DFT results

Calculations on BeP2O4F4 (space group #98) with r2SCAN+rVV10 yield a static dielectric constant κ of 1.9.
With PBEsol, we obtain for CaLu2O4 (space group #63) a static dielectric constant κ of 22.4.
Calculations on K3SeS2 (space group #189) with r2SCAN+rVV10 yield a static dielectric constant κ of 5.4.
Calculations on Sb4H3Cl9 (space group #6) with r2SCAN+D4 yield a static dielectric constant κ of 12.3.
With HSE06, we obtain for dolomite (CaMg(CO3)2) a static dielectric constant κ of 7.4. Experiment gives it a static permittivity of 6.8 (dolomite).
Calculations on CuAu3S2 (space group #2) with r2SCAN yield a static dielectric constant κ of 9.5.
With r2SCAN+rVV10, we obtain for Cs3AgS2 (space group #167) a static dielectric constant κ of 6.4.
With r2SCAN, we obtain for AgAl5S8 (space group #216) a static dielectric constant κ of 10.8.